DFT results

fluorinated (-111) facet of m-ZrO2 carrying 18.0 F per square nanometre, ligand transfer F* + Ga(CH3)3 → CH3* + GaF(CH3)2, which hands CH3 to a top Zr atom (originally bonded to 5 F and 3 O), 1.33 nm² slab cell | HSE06-D3(BJ)//r2SCAN+rVV10 (remark: not checked against measurements; the starting site has a lower form; the surface is metastable, as it has a lower form) | energy of the most strongly bound state found relative to the separated reactants -1.20 eV | ΔE (most strongly bound state found → separated products) 2.10 eV
non-crystalline HfF4, ligand transfer F* + Al(CH3)3 → CH3* + AlF(CH3)2, which hands CH3 to a top Hf atom (originally bonded to 6 F), 1.39 nm² slab cell | ωB97M-V//r2SCAN+rVV10 (remark: not checked against measurements; one site of one small amorphous model) | energy of the most strongly bound state found relative to the separated reactants -1.77 eV | ΔE (most strongly bound state found → separated products) 1.96 eV
(100)-oriented β-ZrF4 surface, ligand transfer F* + In(CH3)3 → CH3* + InF(CH3)2, which hands CH3 to a top Zr atom (originally bonded to 6 F), 1.54 nm² slab cell | ωB97M-V//r2SCAN+rVV10 (remark: not checked against measurements) | energy of the most strongly bound state found relative to the separated reactants -1.42 eV | ΔE (most strongly bound state found → separated products) 2.53 eV
fivefold-coordinated site on the α-AlF3 (01-12) surface, ligand transfer F* + Al(C2H5)3 → C2H5* + AlF(C2H5)2, which hands C2H5 to a top Al atom (originally bonded to 5 F), 1.92 nm² slab cell | ωB97M-V//r2SCAN+rVV10 (remark: not checked against measurements) | energy of the most strongly bound state found relative to the separated reactants -2.46 eV